compound & case & theory & remark & ¹⁷O C_Q [MHz] \\
\hline
non-crystalline InGaZnO4 & O atom (bonded to 2 Ga and 1 Zn; 3.72 Å from the defect) at interstitial H (charge -1; as a hydroxyl; nearest metals Ga at 2.5 Å, In at 2.6 Å, Zn at 2.8 Å, Zn at 2.9 Å and In at 3.1 Å) & HSE06 on r²SCAN geometries & such values missed their lab check; a learned potential made the glass; it may ionize in a larger cell; metals trap two of the electrons, and in HSE06 such forms are almost never as stable as charge +1 & 4.85 \\